First-principles data

Q: What does PET-OMat-S (machine-learned potential) give for RuPSe (P21/c, monoclinic) ((001) plane strained biaxially by +2.25%)?
A: The volume is 17.2 Å³/atom.